DFT (PBEsol) run on (110)-oriented B2 NiBe surface, thickness t = 7.3 Å finished: average nearest-neighbor distance ⟨dNN⟩ = 2.216 angstrom, z_max − z_min of the slab's atomic positions = 5.580 angstrom, shortest interatomic distance = 2.195 angstrom
DFT (PBEsol) run on (0001)-oriented Cu3AuO2 surface in R-3m, thickness t = 5.8 Å finished: ionization energy = 5.57 eV
HSE06 hybrid DFT run on (010)-oriented Ga2InSb3 surface in Imm2, thickness t = 20.2 Å finished: electron affinity = 3.98 eV
DFT (PBE) run on (010)-oriented Sn2AgCo surface in Pmn21, thickness t = 13.8 Å finished: electronic DOS in a window of about ±0.2 eV centered on the Fermi energy = 0.677 states/eV per atom
PET-OMat-S (machine-learned potential) run on Au2LaSi2 in I4/mmm, substitutional Sb impurity at the Si site, doped at 1 in 10, biaxially strained by -1% in the (001) plane finished: substitution energy = 0.62 eV
DFT (PBE) run on (110)-oriented CsCl-type HgLa surface in Pm-3m, thickness t = 13.8 Å finished: electronic DOS in a window of about ±0.2 eV centered on the Fermi energy = 1.340 states/eV per atom
DFT (PBEsol) run on GeSi4C in P3m1 finished: unit-cell parameter a = 3.606 angstrom, c-axis length = 9.122 angstrom, ρ = 3.184 g cm⁻³, average nearest-neighbor distance ⟨dNN⟩ = 2.173 angstrom, shortest interatomic distance = 2.019 angstrom
PBEsol+D3(BJ) run on Ga2AlPAs2 in Cm, (010) surface, 5.9 Å film (remark: doubtful: it includes the strain energy of another functional's geometry) finished: surface energy γ = 1.10 J m-2
r2SCAN meta-GGA run on (110)-oriented NiNbSi surface in F-43m, thickness t = 6.0 Å finished: electronic DOS in a window of about ±0.2 eV centered on the Fermi energy = 0.508 states/eV per atom
r2SCAN+D4 run on Zn7S4Se2Te in R3m, substitutional Bi impurity at the Zn site (site 5 of 7), 1 of 21 replaced finished: substitution energy = 3.18 eV
SevenNet-l3i5 (machine-learned potential) run on (010)-oriented TiSi surface in Cmmm, thickness t = 10.3 Å finished: surface energy γ = 1.24 J m-2
PBEsol+D3(BJ) run on pyrite-type SiP2, neutral Si-site vacancy, 24-atom simulation cell finished: electronic DOS in a window of about ±0.4 eV centered on the Fermi energy = 0.314 states/eV per atom
B3LYP+D3(BJ)-ATM run on Ga3AsSbP in Cm (remark: doubtful: it includes the strain energy of another functional's geometry) finished: ΔE_mix vs. Cmc21 Ga3AsSb2 and Cmc21 Ga3AsP2 = 24.16 meV per atom
r2SCAN meta-GGA run on In6PAs5 in P3m1, neutral As-site vacancy (site 4 of 5), 36-atom simulation cell (remark: doubtful: the moment doesn't fit the electron count, so bands are partly filled on this k-mesh) finished: total spin moment per cell = 0.875 Bohr magnetons, maximum local spin moment = 0.065 Bohr magnetons
DFT-LDA run on (11-20)-oriented ordered Zr0.5Ti0.5N surface in R-3m, thickness t = 6.2 Å finished: workfunction = 2.91 eV
DFT-LDA run on ordered Hf0.75Zr0.25O2 in P-4m2, neutral F interstitial defect, 48-atom cell, μi = μi(pure element) finished: energy of formation = 0.34 eV
r2SCAN meta-GGA run on ordered Cs0.5Rb0.5I, slab cut parallel to the (11-20) plane, thickness ≈ 11 Å, indexed as {110} in the underlying cubic cell, Tl substituted for the outermost Rb finished: electron affinity = 1.65 eV
DFT (PBEsol) run on (11-20)-oriented NbZrC2 surface in R-3m, thickness t = 6.4 Å finished: surface energy γ = 3.40 J m-2
DFT (PBE) run on (11-20)-oriented Al2GaSb3 surface in P3m1, thickness t = 8.7 Å finished: ionization energy = 4.74 eV
HSE06+D3(BJ)-ATM run on GaIn3As4 in R3m, (11-20) surface, 4.3 Å film finished: electron affinity = 3.45 eV
DFT (PBEsol) run on Nb3S4 in P63/m, neutral S-site vacancy (6-fold site), 28-atom simulation cell finished: electronic DOS in a window of about ±0.4 eV centered on the Fermi energy = 0.464 states/eV per atom
DFT (PBE) run on Sc3InSi4O14 in C2 finished: conduction-band effective mass = 0.68 m_e
MACE-MPA-0 (machine-learned potential) run on AlSc4N5 in R-3m, neutral Al vacancy, 40-atom cell, from the pure elements finished: energy of formation = 6.77 eV
DFT-LDA run on Sb7AsS12 in Pm (remark: doubtful: it includes the strain energy of another functional's geometry) finished: ΔE_mix vs. Pnma Sb2S3 and Pnma As2S3 = 6.302 meV per atom